{"compound": "Ag3AuBa2Bi4Ca2", "space_group": "Cm", "method": "DFT (PBEsol)", "E_f [eV per atom]": -0.66}
{"compound": "Sn2Si3Ge5", "space_group": "R3m", "method": "DFT (PBEsol)", "E_f [eV per atom]": 0.08}
{"compound": "Br6Cs2Pb", "space_group": "Fm-3m", "method": "DFT-LDA", "calculated lowest direct band-gap energy E_dir [eV]": 0.520}
{"compound": "Sc3Zn2Ga", "space_group": "P-3m1", "system": "+0.8% biaxial strain in the (0001) plane", "method": "HSE06 hybrid DFT", "remark": "without LO-TO splitting", "highest Γ-point phonon frequency [cm^-1]": 234}